α-cristobalite SiO2(101) surface with 4.9 single silanol groups per nm², C atom (in C4H10O2Sb; bonded to 2 H, O and C; C-O 1.44 Å, C-C 1.51 Å) of the adsorbed product of the step O-H* + Sb(OEt)3 → O-Sb(OEt)2* + EtOH, adsorption density 0.61 nm⁻² by HSE06 ΔSCF on r2SCAN+rVV10 geometries (remark: its lab check passed, but had no case like this; the product may have lower forms; less sure, as electrons probably drifted into a level that the hole pulls down) => core-level C 1s binding energy (from the vacuum level of the adsorbate-free surface, calibrated to one measured line) 291.99 eV
adsorbate-free β-Ga2O3(010), C atom (in C2H6Al; bonded to 3 H and Al) of reacted AlMe3 (split into C2H6Al (on Ga and O) and CH3 (on Ga)), adsorption density 0.73 nm⁻² by PBEsol ΔSCF on r2SCAN+rVV10 geometries (remark: its lab check passed, but had no case like this; the surface is metastable, as it has a lower form; other products may be lower) => core-level C 1s binding energy (from the vacuum level of the adsorbate-free surface, calibrated to one measured line) 289.57 eV
(0001)-oriented α-Al2O3 with its surface hydroxylated to 15.3 bridging OH per nm², C atom (in a molecule with no bond to the surface; bonded to O and Co; one of 2 alike) of intact adsorbed CoCp(CO)2, adsorption density 0.73 nm⁻² by HSE06 ΔSCF on r2SCAN+rVV10 geometries (remark: its lab check passed, but had no case like this; less sure, as electrons probably drifted into a level that the hole pulls down) => core-level C 1s binding energy (from the vacuum level of the adsorbate-free surface, calibrated to one measured line) 292.51 eV
clean, distorted cubic TaN(100) surface, C atom (bonded to H and 3 F) of intact adsorbed CHF3, adsorption density 0.65 nm⁻² by r2SCAN ΔSCF on r2SCAN+rVV10 geometries (remark: its lab check passed, but had no case like this; the thin slab distorts; the surface is metastable, as it has a lower form; the slab is probably too thin, so it may be 0.4 eV off) => core-level C 1s binding energy (from the Fermi level, calibrated to one measured line) 293.08 eV
pristine monoclinic HfO2(001), C atom (bonded to 3 H and N; one of 2 alike) of intact adsorbed SiMe3(NMe2), adsorption density 0.95 nm⁻² by r2SCAN ΔSCF on r2SCAN+rVV10 geometries (remark: its lab check passed, but had no case like this; the surface is metastable, as it has a lower form; a bond of the surface opens) => core-level C 1s binding energy (from the vacuum level of the adsorbate-free surface, calibrated to one measured line) 291.43 eV
bare Cu(111), C atom (bonded to 3 H and C; one of 3 alike) of intact adsorbed AsH2(tBu), coverage 1.14 per nm² by RPBE ΔSCF on r2SCAN+rVV10 geometries (remark: its lab check passed, but had no case like this; the hole is probably overscreened in this small cell) => core-level C 1s binding energy (from the Fermi level, calibrated to one measured line) 284.92 eV
bare monoclinic ZrO2(-111), C atom (bonded to 3 H and O) of intact adsorbed SiMe3(OMe), coverage 0.75 per nm² by HSE06 ΔSCF on r2SCAN+rVV10 geometries (remark: its lab check passed, but had no case like this; at best metastable, as a reacted form is lower) => core-level C 1s binding energy (from the vacuum level of the adsorbate-free surface, calibrated to one measured line) 291.96 eV
fluorinated wurtzite ZnO(10-10), with 11.9 F per nm², C atom (in C2H6Al; bonded to 3 H and Al, and to Zn of the surface) of reacted AlMe2Cl (split into C2H6Al (on F, O and Zn) and Cl (on Zn)), coverage 0.75 per nm² by HSE06 ΔSCF on r2SCAN+rVV10 geometries (remark: its lab check passed, but had no case like this; the surface is metastable, as it has a lower form; other products may be lower) => core-level C 1s binding energy (from the vacuum level of the adsorbate-free surface, calibrated to one measured line) 290.31 eV
clean NiSi(010) slab (Miller indices referred to the Pnma cell with b shortest), C atom (bonded to 3 H and N; one of 3 alike) of intact adsorbed NMe3, adsorption density 0.89 nm⁻² by RPBE ΔSCF on r2SCAN+rVV10 geometries (remark: its lab check passed, but had no case like this; the thin slab distorts; the surface is metastable, as it has a lower form) => core-level C 1s binding energy (from the Fermi level, calibrated to one measured line) 286.27 eV
bare (111)-oriented platinum surface, C atom (bonded to 3 H and N; one of 2 alike) of intact adsorbed SiMe3(NMe2), adsorption density 0.94 nm⁻² by r2SCAN ΔSCF on r2SCAN+rVV10 geometries (remark: its lab check passed, but had no case like this) => core-level C 1s binding energy (from the Fermi level, calibrated to one measured line) 284.96 eV
bare Ta(110), C atom (bonded to H, 2 C and O) of intact adsorbed iPrOH, coverage 0.81 per nm² by r2SCAN ΔSCF on r2SCAN+rVV10 geometries (remark: at best metastable, as a reacted form is lower) => core-level C 1s binding energy (from the Fermi level, calibrated to one measured line) 286.68 eV
bare Mo(110), C atom (bonded to 2 H, C and Si) of intact adsorbed (3-aminopropyl)triethoxysilane, coverage 0.65 per nm² by RPBE ΔSCF on r2SCAN+rVV10 geometries (remark: its lab check passed, but had no case like this) => core-level C 1s binding energy (from the Fermi level, calibrated to one measured line) 284.81 eV
adsorbate-free β-Si3N4(0001), C atom (bonded to 3 H and C; 3.3 Å above the adsorbate-free surface's top heavy atom; one of 5 alike) of intact adsorbed SiH2(NHtBu)2, adsorption density 0.67 nm⁻² by HSE06 ΔSCF on r2SCAN+rVV10 geometries (remark: its lab check passed, but had no case like this; the surface is metastable, as it has a lower form; partly dissociated, with a bond stretched by over 18%; at best metastable, as a reacted form is lower) => core-level C 1s binding energy (from the vacuum level of the adsorbate-free surface, calibrated to one measured line) 290.56 eV
bare (110)-oriented tungsten surface, C atom (in C11H10Co2O5; bonded to O and Co, and to 4 W of the surface) of the adsorbed product of the step CCTBA → CO* + C11H10Co2O5* (CCTBA dissociates at its Co-C bond), adsorption density 0.88 nm⁻² by r2SCAN ΔSCF on r2SCAN+rVV10 geometries (remark: its lab check passed, but had no case like this; the product may have lower forms) => core-level C 1s binding energy (from the Fermi level, calibrated to one measured line) 284.49 eV
fluorine-terminated anatase TiO2(101) (5.2 terminal F/nm², 5.2 bridging F/nm²), C atom (bonded to 2 O and C) of intact adsorbed acetic acid, adsorption density 0.86 nm⁻² by HSE06 ΔSCF on r2SCAN+rVV10 geometries (remark: its lab check passed, but had no case like this; less sure, as electrons probably drifted into a level that the hole pulls down) => core-level C 1s binding energy (from the vacuum level of the adsorbate-free surface, calibrated to one measured line) 296.34 eV
bare Pd(111), C atom (bonded to O and 2 C, and to Pd of the surface; C-O 1.33 Å, C-C 1.47 to 1.53 Å, C-surface Pd 2.12 Å) of intact adsorbed hexafluoroacetylacetone (enol), coverage 0.95 per nm² by r2SCAN ΔSCF on r2SCAN+rVV10 geometries (remark: its lab check passed, but had no case like this) => core-level C 1s binding energy (from the Fermi level, calibrated to one measured line) 285.61 eV
clean GaN(10-10), C atom (in C6O5W; bonded to O and W, and to N of the surface) of reacted W(CO)6 (split into C6O5W (on Ga and N) and O (on Ga)), adsorption density 1.01 nm⁻² by r2SCAN ΔSCF on r2SCAN+rVV10 geometries (remark: its lab check passed, but had no case like this; other products may be lower; less sure, as electrons probably drifted into a level that the hole pulls down) => core-level C 1s binding energy (from the vacuum level of the adsorbate-free surface, calibrated to one measured line) 291.55 eV
clean TiN(100), C atom (bonded to 3 H and Al; one of 2 alike) of intact adsorbed AlHMe2, adsorption density 0.86 nm⁻² by RPBE ΔSCF on r2SCAN+rVV10 geometries (remark: its lab check passed, but had no case like this; the hole is probably overscreened in this small cell) => core-level C 1s binding energy (from the Fermi level, calibrated to one measured line) 284.58 eV
F/AlN(0001) at θ = 0.75 F per surface Al, C atom (in C2H5; bonded to 3 H and C, and to Al of the surface) of reacted ZnEt2 (split into C2H5Zn (on F) and C2H5 (on Al)), adsorption density 1.00 nm⁻² by r2SCAN ΔSCF on r2SCAN+rVV10 geometries (remark: its lab check passed, but had no case like this; the slab has an unscreened polarization field; the slab's own field lowers the top's lines by roughly 0.55 eV against the substrate's; other products may be lower) => core-level C 1s binding energy (from the vacuum level of the adsorbate-free surface, calibrated to one measured line) 290.83 eV